formula, space group, system, functional, remark, E_vac − E_VBM [eV]
tetragonal Sr4SbTe2Cl, I4/mmm, "(100)-oriented surface, 16.3 Å slab", DFT (r2SCAN), -, 3.8
In2GaP2Sb, Cm, "(010) surface, 8.4 Å film", SCAN+rVV10, -, 5.1
tetragonal CaSn2S3, I4/mmm, "(110)-oriented surface, 11.4 Å slab", HSEsol, -, 4.7
SnPtO4, -, "neutral O monovacancy (next to 1 Pt and 2 Sn) in a sheet, periodic cell with 36 atoms", hybrid DFT (HSE06), doubtful, 7.8
Cs2Ga2As2O, -, "(110) film, about 8 Å thick (on the ordered crystal's own axes), with Rb for the outermost Cs", hybrid DFT (HSE06), -, 3.6
trigonal Na2CdSTe, P3m1, "(11-20)-oriented surface, 9.1 Å slab", MS-PBEl, -, 4.7
KAuCl2, P63/mmc, "(11-20) surface, 12.4 Å film", MS1, -, 6.0
orthorhombic InAlBP3, Pmn21, "(100)-oriented surface, 11.1 Å slab", DFT (LDA), -, 5.4
orthorhombic KTlCdSnTe4, I222, "(001)-oriented surface, 12.7 Å slab", MS1, -, 5.6
Ga4AlAs5, Imm2, "(100) surface, 8.1 Å film", DFT (r2SCAN), -, 5.3
rhombohedral VMoF6, R-3, "(10-10)-oriented surface, 4.5 Å slab", r2SCAN+rVV10, -, 6.3
trigonal BaCa2Br6, P-31m, "(11-20)-oriented surface, 3.7 Å slab", hybrid DFT (HSE06), -, 7.5